Calculated properties

InSiTe3 (space group P-31m)
functional: rev-vdW-DF2
calculated density: 5.60 g/cm³
decomposition energy ΔE$_d$ (compound minus competing phases): -43 meV per atom

B1 KI
functional: r²SCAN+rVV10
calculated density: 3.21 g/cm³
decomposition energy ΔE$_d$ (compound minus competing phases): -277 meV per atom
cohesive energy (E$_{coh}$): 2.88 eV/atom
observed: density = 3.1 g/cm³ (initial density of shock specimen), cohesive energy = 527 kJ/mol (heats of formation)

monoclinic CrV$_2$Te$_4$ (chromium vanadium telluride) (space group Cm, No. 8)
functional: r²SCAN+rVV10
calculated density: 6.47 g/cm³
decomposition energy ΔE$_d$ (compound minus competing phases): 3 meV per atom
cohesive energy (E$_{coh}$): 3.93 eV/atom
DOS(E$_F$): 0.33 per eV per atom

monoclinic Sr$_3$Ir$_2$O$_7$ (strontium iridium oxide) (space group P2/c, No. 13)
functional: DFT (r2SCAN)
calculated density: 7.94 g/cm³
decomposition energy ΔE$_d$ (compound minus competing phases): 31 meV per atom
cohesive energy (E$_{coh}$): 5.32 eV/atom

monoclinic CaV$_2$(PO$_4$)$_2$ (space group C2/c, No. 15)
functional: r²SCAN+U
calculated density: 3.45 g/cm³
decomposition energy ΔE$_d$ (compound minus competing phases): 36 meV per atom

rhombohedral HgAl$_2$Sb$_2$O$_7$ (space group R32, No. 155)
functional: DFT (r2SCAN)
calculated density: 5.59 g/cm³
decomposition energy ΔE$_d$ (compound minus competing phases): 221 meV per atom
cohesive energy (E$_{coh}$): 4.64 eV/atom

Li4Cr2Si3O10 (space group C2/c)
functional: r²SCAN+U
calculated density: 3.02 g/cm³
decomposition energy ΔE$_d$ (compound minus competing phases): 67 meV per atom

orthorhombic intermetallic Sr$_2$Pd$_3$ (space group Cmce, No. 64)
functional: DFT (r2SCAN)
calculated density: 7.01 g/cm³
decomposition energy ΔE$_d$ (compound minus competing phases): -6 meV per atom
cohesive energy (E$_{coh}$): 3.82 eV/atom
DOS(E$_F$): 0.22 per eV per atom

monoclinic Ga$_2$Si$_2$O$_7$ (space group C2/m, No. 12)
functional: DFT (r2SCAN)
calculated density: 4.47 g/cm³
decomposition energy ΔE$_d$ (compound minus competing phases): 60 meV per atom
cohesive energy (E$_{coh}$): 5.71 eV/atom

SnF4 (space group I4/mmm)
functional: r²SCAN+rVV10
calculated density: 5.11 g/cm³
decomposition energy ΔE$_d$ (compound minus competing phases): -539 meV per atom
cohesive energy (E$_{coh}$): 4.08 eV/atom
observed: density = 4.975 g/cm³, cohesive energy = 3.69 eV per atom (heats of formation)

2H-CuAlO2 (space group P63/mmc)
functional: r²SCAN+U
calculated density: 5.12 g/cm³
decomposition energy ΔE$_d$ (compound minus competing phases): -43 meV per atom
observed: CuAlO2 (rhombohedral, R-3m): density = 5.104 g/cm³ (X-ray)

Co₄Ge₆Mn₂Y (space group Cmmm, #65)
functional: DFT (r2SCAN)
calculated density: 7.86 g/cm³
decomposition energy ΔE$_d$ (compound minus competing phases): 85 meV per atom
cohesive energy (E$_{coh}$): 4.31 eV/atom
DOS(E$_F$): 0.38 per eV per atom

trigonal BiInTe (bismuth indium telluride) (space group P3m1, No. 156)
functional: r²SCAN+rVV10
calculated density: 6.90 g/cm³
decomposition energy ΔE$_d$ (compound minus competing phases): 37 meV per atom
cohesive energy (E$_{coh}$): 2.83 eV/atom
DOS(E$_F$): 0.05 per eV per atom

fcc Gd
functional: DFT (r2SCAN)
calculated density: 7.98 g/cm³
cohesive energy (E$_{coh}$): 3.78 eV/atom
observed: Gd (P63/mmc): cohesive energy = 397.5 kJ/mol (atomisation enthalpy); Gd (phase not stated): density = 7.9 g/cm³ (one of several solid forms)

Mg2GeSiN4 (space group I-42m)
functional: DFT (r2SCAN)
calculated density: 3.86 g/cm³
decomposition energy ΔE$_d$ (compound minus competing phases): 122 meV per atom
cohesive energy (E$_{coh}$): 4.82 eV/atom

tetragonal Sr$_3$TiVO$_7$ (strontium titanium vanadium oxide) (space group I4mm, No. 107)
functional: r²SCAN+U
calculated density: 5.13 g/cm³
decomposition energy ΔE$_d$ (compound minus competing phases): 4 meV per atom

ScV2O6 (space group P-1)
functional: r²SCAN+U
calculated density: 4.00 g/cm³
decomposition energy ΔE$_d$ (compound minus competing phases): 59 meV per atom

tetragonal Al$_2$SiTe (space group I$\bar{4}$2d, No. 122)
functional: r²SCAN+rVV10
calculated density: 3.32 g/cm³
decomposition energy ΔE$_d$ (compound minus competing phases): 41 meV per atom
cohesive energy (E$_{coh}$): 3.88 eV/atom

rhombohedral CrVO$_3$ (chromium vanadium oxide) (space group R3c, No. 161)
functional: r²SCAN+U
calculated density: 5.05 g/cm³
decomposition energy ΔE$_d$ (compound minus competing phases): 8 meV per atom

MgCr2Se4 (space group Fd-3m)
functional: r²SCAN+rVV10
calculated density: 4.85 g/cm³
decomposition energy ΔE$_d$ (compound minus competing phases): -8 meV per atom
cohesive energy (E$_{coh}$): 3.90 eV/atom

orthorhombic TiCoSi (titanium cobalt silicide) (space group Pnma, No. 62)
functional: DFT (r2SCAN)
calculated density: 5.80 g/cm³
decomposition energy ΔE$_d$ (compound minus competing phases): -39 meV per atom
cohesive energy (E$_{coh}$): 5.46 eV/atom
DOS(E$_F$): 0.45 per eV per atom

orthorhombic NiOsO$_4$ (nickel osmium oxide) (space group Cmmm, No. 65)
functional: r²SCAN+U
calculated density: 8.26 g/cm³
decomposition energy ΔE$_d$ (compound minus competing phases): -4 meV per atom

CaCu6As4 (space group I4/mmm)
functional: DFT (r2SCAN)
calculated density: 6.70 g/cm³
decomposition energy ΔE$_d$ (compound minus competing phases): 17 meV per atom
cohesive energy (E$_{coh}$): 3.61 eV/atom
DOS(E$_F$): 0.30 per eV per atom

Ca6N3H2Br (space group P-3m1)
functional: DFT (r2SCAN)
calculated density: 2.90 g/cm³
decomposition energy ΔE$_d$ (compound minus competing phases): 6 meV per atom
cohesive energy (E$_{coh}$): 3.91 eV/atom

monoclinic intermetallic Sr$_2$NiRh (space group P2$_1$/m, No. 11)
functional: DFT (r2SCAN)
calculated density: 5.27 g/cm³
decomposition energy ΔE$_d$ (compound minus competing phases): 41 meV per atom
cohesive energy (E$_{coh}$): 3.57 eV/atom
DOS(E$_F$): 0.42 per eV per atom

monoclinic Zr$_2$NiP (zirconium nickel phosphide) (space group P2$_1$/m, No. 11)
functional: DFT (r2SCAN)
calculated density: 6.77 g/cm³
decomposition energy ΔE$_d$ (compound minus competing phases): -34 meV per atom
cohesive energy (E$_{coh}$): 5.94 eV/atom
DOS(E$_F$): 0.59 per eV per atom

orthorhombic RaBiO$_2$Br (space group Cmcm, No. 63)
functional: r²SCAN+rVV10
calculated density: 7.57 g/cm³
decomposition energy ΔE$_d$ (compound minus competing phases): -98 meV per atom
cohesive energy (E$_{coh}$): 4.41 eV/atom

Li2BaSiS4 (space group I-42m)
functional: DFT (r2SCAN)
calculated density: 2.90 g/cm³
decomposition energy ΔE$_d$ (compound minus competing phases): -9 meV per atom
cohesive energy (E$_{coh}$): 4.31 eV/atom

Cu2GaAlS4 (space group I-4)
functional: DFT (r2SCAN)
calculated density: 3.96 g/cm³
decomposition energy ΔE$_d$ (compound minus competing phases): 1 meV per atom
cohesive energy (E$_{coh}$): 4.09 eV/atom

monoclinic MnW(PO$_4$)$_2$ (space group P2$_1$/m, No. 11)
functional: r²SCAN+U
calculated density: 4.85 g/cm³
decomposition energy ΔE$_d$ (compound minus competing phases): 56 meV per atom

orthorhombic YNiSi$_3$ (yttrium nickel silicide) (space group Cmmm, No. 65)
functional: DFT (r2SCAN)
calculated density: 4.74 g/cm³
decomposition energy ΔE$_d$ (compound minus competing phases): -12 meV per atom
cohesive energy (E$_{coh}$): 5.26 eV/atom
DOS(E$_F$): 0.25 per eV per atom

cubic RbGe (rubidium germanide) (space group P$\bar{4}$3n, No. 218)
functional: DFT (r2SCAN)
calculated density: 3.61 g/cm³
decomposition energy ΔE$_d$ (compound minus competing phases): -117 meV per atom
cohesive energy (E$_{coh}$): 2.59 eV/atom
observed: density = 3.63 g/cm³ (cubic)